First-principles data

According to HSE06 on r2SCAN geometries, an In atom (neighbours O at 2.14, 2.16, 2.19, 2.26, 2.32 and 2.37 Å; nearest metal Zn at 3.03 Å; 2.49 Å from the defect) at interstitial H (charge +1; as a hydroxyl; nearest metals Zn at 2.3 Å, In at 2.5 Å, In at 2.5 Å, In at 2.7 Å and In at 2.8 Å) in a-In-Zn-O (cation ratio In:Zn = 1:3) (remark: such values missed their lab check, which had only other elements; a learned potential made the glass) has a quadrupole coupling C_Q of ¹¹⁵In of 36 MHz and a field-gradient asymmetry η of 0.37.
According to r2SCAN, an In atom (bonded to 5 O; to 6 O without the defect; 3.65 Å from the defect) at interstitial H (charge -1; as H on metal; nearest metals Ga at 1.7 Å, Ga at 1.9 Å, Ga at 2.8 Å, Ga at 2.9 Å and In at 3.3 Å) in non-crystalline In–Ga–Zn oxide with [In]:[Ga]:[Zn] = 3:2:1 (remark: such values missed their lab check, which had only other elements; a learned potential made the glass; usually not the lowest form at this charge) has a quadrupole coupling C_Q of ¹¹⁵In of 204 MHz and a field-gradient asymmetry η of 0.60.